Simulation summary

Compound, Space group, Case, Method, Remark, Result
(101) surface of α-cristobalite SiO2 with 4.9 Q³ silanols/nm², -, "band of the bend of OH bonded to Si (mixed with the bend of OH bonded to Ge; the higher in wavenumber of 2 such; one mode per cell) at the reacting site before the step Ge-O-H* + HfCl4 → Ge-O-HfCl3* + HCl (earlier: GeCl4 binds at O-H and loses Cl as HCl, then H2O replaces the grafted group's Cl with OH, releasing HCl (three times)), 1.6 nm² surface cell", PBEsol, not checked against measurements, IR intensity per cell with the field normal to the surface 5.7 km/mol
ferroelectric orthorhombic HfO2, -, "Mg–F complex (MgHf–FO), charge 0, spin 1/2, on the O site with 3 Hf at a mean 2.10 Å, about C1 symmetry, nucleus: O with 1 Mg at 2.10 Å and 2 Hf at 2.24 to 2.27 Å, with the most spin", HSE06, this charge is never the stable one; the electron may be partly the host's own, local p-channel spin population (PAW-sphere projection) 0.677 electrons
Be-doped rock-salt MgO (4 Be replacing Mg in 16 formula units), -, "one quasi-random cell, (001) film clamped to the lattice of VN, space group P1, pseudocubic axes a ≤ b", PBEsol, not checked against measurements; the film keeps a shear from its dopants' order; includes local shifts around the defects, point-charge polarization with formal ionic charges 48.5 μC/cm²
4H-SiC, P63mc, "vacancy on Si's site, 4H polytype, hexagonal (h) Si site, charge +2", r²SCAN + T-matrix, not checked against measurements; the defect's scattering is probably a little low; a charged defect's resonance can depend on the cell's size; the change in the bonds probably reaches beyond the atoms calculated; a lower structure may have been missed; this charge state may not be the stable one; sensitive to a small gap between the defect's levels, lowest phonon scattering resonance frequency (sharp or broad) from phase-shift analysis 12 THz
amorphous ZrO2 on an amorphous Al2O3 substrate, -, O atom (bonded to 2 Zr at 1.98 to 2.03 Å with an angle of 139°; 5.3 Å from the defect's centre; 5.2 Å into the amorphous ZrO2 from the other interface) at an O vacancy (charge +1; spin moment 1 μB; 1.8 Å into the amorphous ZrO2 from the interface) in a stack, PBEsol ΔSCF on HSE06 geometries, atoms' shifts narrowly missed their lab check; one small model of the interface, initial-state term of ΔEB(O 1s) relative to the same atom in the defect-free model 0.19 eV; final-state term of ΔEB(O 1s) relative to the same atom in the defect-free model -0.06 eV
clean (10-10) surface of AlN, -, "C atom (in C2H6N; bonded to 3 H and N; one of 2 alike) of reacted Ta(NMe2)5 (split into C8H24N4Ta (on Al and N) and C2H6N (on Al)), adsorbed at a surface density of 0.59 × 10¹⁴ per cm²", r²SCAN+rVV10, other products may be lower, shortest C–H bond 1.09 Å; longest C-H bond distance 1.10 Å; C-N bond distance 1.47 Å; vertical offset Δz from the highest non-H atom of the pre-adsorption surface 2.4 Å
a free-standing (001) film of 8 cation layers cut from polar orthorhombic (Pca21) ZrO2, -, "polar axis c, with 2 H2O taken up on each face per 27 Å² cell, faces named by its polarization as cut", HSE06 on r²SCAN+rVV10 geometries, "not checked against measurements; the film left that phase as it relaxed, and what it became depends on the search; sensitive to the arrangement of H", vacuum level (VL) offset of the +P face with respect to the −P face -0.01 eV
reaction Ru(C6H6)(tmm)* → Ru(CH2C(CH)CH2)(C6H6)* + H* on Ru(0001) precovered with 10.1 O per nm², -, "1.59 nm² cell, tmm: trimethylenemethane", harmonic transition-state theory on r²SCAN+rVV10//rev-vdW-DF2, "the same calculation in rev-vdW-DF2 missed its lab check on clean surfaces' barriers; any barrier to entering the layer is left out; may be too fast, as any rise to the separated fragments isn't counted", "log10 of the reactive uptake coefficient at 300 °C, excluding site blocking by the layer -1.4"
the reaction cyclo[CH(SiH)CHCHCHCH]* → cyclo[CH(Si)CHCHCHCH]* + H* on Si-terminated HfSi(210) (axes b < c < a), -, -, rev-vdW-DF2, not checked against measurements, ΔE_rxn (species adsorbed separately) 0.33 eV
otherwise bare GaAs(110), -, "reaction C(CH3)3* → H* + CH2C(CH3)2(g) (β-hydride elimination; the group's β H atom goes to the Ga atom that bore the alkyl) at two bonded surface atoms (Ga-C(CH3)3 and bare As), 1.35 nm² supercell", rev-vdW-DF2//r²SCAN+rVV10, not checked against measurements; the surface rearranged as it relaxed, ΔE to the non-interacting products (reaction energy) 1.00 eV; pre-desorption reaction energy (to adsorbed products) 0.69 eV; desorption energy of the gas-phase product 0.31 eV
"freestanding (110)-oriented film of rocksalt GaN (Fm-3m, 10 cation layers thick)", -, 5 adsorbed H2O per face in a 2×2 cell (50 Å²), r²SCAN+rVV10, not checked against measurements, average bond length of surface NH bridging 3 metal atoms 1.94 Å; Bader group charge averaged over surface NH species with 3-fold cation coordination -1.09 e; average metal–NH2 bond length of surface μ_1-NH2 1.90 Å; average Bader charge of surface NH2 bonded to 1 cation -0.59 e; average bond length of surface NH2 bridging 2 metal atoms 1.98 Å; Bader group charge averaged over surface NH2 species with 2-fold cation coordination -0.53 e
hydrolytic cleavage of the indium–oxygen bond of the In2O3 model compound In(OH)F(H2O)-OIn(OH)2(H2O) by H3O⁺ in aqueous acid, -, "3 additional explicit water molecules, 1 M etchant, hydrolysis", r²SCAN-D4/SMD//B3LYP-D4, "this method missed its lab check; the metal has fewer neighbors than in many solids, so may react far more easily than its film; the metal may hold too few waters; ωB97M-V's barriers on metals are below measured ones; forms with a further bridge, which can be much lower, were left out", ΔG‡ at 25 °C (maximum rise in G from the reactants or any prior minimum) 39.4 kJ mol⁻¹; decadic logarithm of the Eyring–Polanyi rate per bond in s⁻¹ at 25 °C with etchant at 1 mol dm⁻³ 5.9